DFT results

Formula & Symmetry & Case & Theory & Remark & Result \\
\hline
BiSbS$_3$ & - & two-dimensional structure, biaxially strained in plane by -0.8% & MACE-MPA-0 (machine-learned potential) & - & strain-induced change in total energy 0.849 meV/atom; average in-plane stress (tensile positive) -0.617 N/m \\
LiBeP & P4/nmm, #129 & under biaxial strain of +1.5% in the (001) plane & PET-OMAD-S (machine-learned potential) & - & strain-induced change in total energy 2.927 meV/atom; average in-plane stress (σ$_{xx}$ + σ$_{yy}$)/2 (tensile > 0) 2.448 GPa \\
ordered Ge$_{0.5}$Si$_{0.5}$O$_2$ & C222$_1$, #20 & +1% axial strain in the [001] direction & PBE & - & strain-induced change in total energy 0.050 meV/atom; uniaxial stress σ (positive in tension) 0.419 GPa \\
Hf$_2$MoN$_3$ & P-3m1, #164 & (0001) plane strained biaxially by +2.4%, remaining dimensions unchanged & PBE & doubtful & strain-induced change in total energy 21.83 meV/atom \\
Li4NbO4 & I4/m & -3% uniaxial strain along [100] & PET-MAD-S 1.6 (machine-learned potential) & - & strain-induced change in total energy 2.064 meV/atom; uniaxial stress σ (positive in tension) -1.982 GPa \\
cubic LaAlO$_3$ & - & +1.5% axial strain in the [110] direction & PBEsol & - & strain-induced change in total energy 2.467 meV/atom; uniaxial stress σ (positive in tension) 5.110 GPa \\
ordered Ga$_{0.75}$Al$_{0.25}$N & P3m1, #156 & under biaxial strain of +1% in the (10-10) plane & GFN1-xTB (tight binding) & - & strain-induced change in total energy 1.569 meV/atom; average in-plane stress (σ$_{xx}$ + σ$_{yy}$)/2 (tensile > 0) 1.911 GPa \\
CSi3 & P3m1 & +1% uniaxial strain along [0001] & Tersoff (force field) & - & strain-induced change in total energy 1.261 meV/atom; uniaxial stress σ (positive in tension) 2.793 GPa \\
LaOs$_3$Si$_2$ & P6/mmm, #191 & +1% axial strain in the [11-20] direction & PET-OMat-S (machine-learned potential) & - & strain-induced change in total energy 0.913 meV/atom; uniaxial stress σ (positive in tension) 1.671 GPa \\
CoBi2GeO6 & R3 & -2.25% biaxial strain in the (0001) plane & PET-OMat-S (machine-learned potential) & - & strain-induced change in total energy 11.69 meV/atom; average in-plane stress (σ$_{xx}$ + σ$_{yy}$)/2 (tensile > 0) -6.646 GPa \\
GaAlPSb & P3m1 & +1.12% shear strain between [1-100] and [0001] & PBEsol & - & strain-induced change in total energy 0.264 meV/atom; stress in shear 0.303 GPa \\
W$_2$Mo$_2$Se$_7$Te & P3m1, #156 & under biaxial strain of +1% in the (0001) plane & SevenNet-0+D3(BJ) (machine-learned potential) & - & strain-induced change in total energy 2.716 meV/atom; average in-plane stress (σ$_{xx}$ + σ$_{yy}$)/2 (tensile > 0) 2.051 GPa \\
ordered In$_{0.5}$Ga$_{0.5}$Se & - & two-dimensional structure, biaxially strained in plane by +0.75% & optB86b-vdW & - & strain-induced change in total energy 0.810 meV/atom; average in-plane stress (tensile positive) 0.557 N/m \\
Cs$_2$FeCdC$_6$N$_6$ & Fm-3m, #225 & (001) plane strained biaxially by +2.4%, remaining dimensions unchanged & SevenNet-0 (machine-learned potential) & - & strain-induced change in total energy 6.453 meV/atom; average in-plane stress (σ$_{xx}$ + σ$_{yy}$)/2 (tensile > 0) 1.999 GPa \\
wurtzite LiI & - & under biaxial strain of -2.25% in the (0001) plane & PET-MAD-S 1.6 (machine-learned potential) & - & strain-induced change in total energy 1.852 meV/atom; average in-plane stress (σ$_{xx}$ + σ$_{yy}$)/2 (tensile > 0) -0.459 GPa \\
Sb$_2$SeTe$_2$ & R3m, #160 & (0001) plane strained biaxially by +1.6%, remaining dimensions unchanged & PBE+D4 & - & strain-induced change in total energy 5.177 meV/atom; average in-plane stress (σ$_{xx}$ + σ$_{yy}$)/2 (tensile > 0) 1.648 GPa \\
Co$_4$FePt$_3$ & I4/mmm, #139 & under biaxial strain of +3% in the (001) plane & PBE & doubtful & strain-induced change in total energy 16.97 meV/atom \\
GaAl$_2$AsSb$_2$ & P3m1, #156 & (0001) plane strained biaxially by -2.25%, remaining dimensions unchanged & PBE & - & strain-induced change in total energy 12.38 meV/atom; average in-plane stress (σ$_{xx}$ + σ$_{yy}$)/2 (tensile > 0) -3.279 GPa \\
C2GaV & Cm & +1.5% equibiaxial strain in (001) & PET-OMAD-S (machine-learned potential) & - & strain-induced change in total energy 4.202 meV/atom; average in-plane stress (σ$_{xx}$ + σ$_{yy}$)/2 (tensile > 0) 3.660 GPa \\
wurtzite AlAs & P6$_3$mc, #186 & applied [0001]–[11-20] shear of +1.5% & GFN1-xTB (tight binding) & - & strain-induced change in total energy 0.339 meV/atom; stress in shear 0.334 GPa \\
Fe$_3$CoNi$_8$ & Pmmm, #47 & under biaxial strain of -2.4% in the (001) plane & MEAM (force field) & - & strain-induced change in total energy 12.48 meV/atom; average in-plane stress (σ$_{xx}$ + σ$_{yy}$)/2 (tensile > 0) -7.675 GPa \\
ZrCl$_4$ & P2/c, #13 & under biaxial strain of +2.4% in the (010) plane & PBE+D3(BJ) & - & strain-induced change in total energy 1.885 meV/atom; average in-plane stress (σ$_{xx}$ + σ$_{yy}$)/2 (tensile > 0) 0.550 GPa \\
Nb$_6$PtPd & P4/mmm, #123 & (110) plane strained biaxially by +1%, remaining dimensions unchanged & PET-OMAD-S (machine-learned potential) & - & strain-induced change in total energy 4.148 meV/atom; average in-plane stress (σ$_{xx}$ + σ$_{yy}$)/2 (tensile > 0) 3.881 GPa \\
BN & - & two-dimensional structure, uniaxial Δa/a$_0$ = -1.2%, with a the shortest lattice vector & PET-MAD-S 1.6 (machine-learned potential) & - & strain-induced change in total energy 2.971 meV/atom; in-plane uniaxial stress (+ tensile, − compressive) -3.018 N/m \\